According to r2SCAN, substitutional Zr on the Rh site at the Σ3 (112)[1-10] symmetric tilt grain boundary of CsCl-type RhAl (solute on the roomiest Rh site, 0.87 nm² of boundary per solute atom) (remark: not checked against measurements) has a bulk-to-segregation-site energy difference for the solute, substitutional in bulk RhAl as reference (negative = exothermic segregation) of -1.39 eV.